Calculations on H-decorated O vacancy near the interface of amorphous HfO$_2$ on amorphous InGa$_3$Zn$_2$O$_8$ (at a depth of 0.7 Å in amorphous InGa$_3$Zn$_2$O$_8$ from interface 1) with TASK (remark: one site in one model; one charge is only metastable; the passivant doesn't stay bonded at the defect; its depth differs with its charge; the same calculation in HSE06 missed its lab check) yield a transition level above valence band of amorphous InGa3Zn2O8 (+3/+2) of 3.73 eV.
Calculations on an O-vacancy complex with 2 N in place of 2 neighboring O, near the interface between amorphous Al$_2$O$_3$ and the amorphous InGa$_3$Zn$_2$O$_8$ beneath it (at a depth of 0.3 Å in amorphous InGa$_3$Zn$_2$O$_8$ from interface 1) with TASK (remark: one site in one model; one charge is only metastable; the same calculation in HSE06 missed its lab check) yield a transition level above valence band of amorphous InGa3Zn2O8 (0/-1) of 2.92 eV.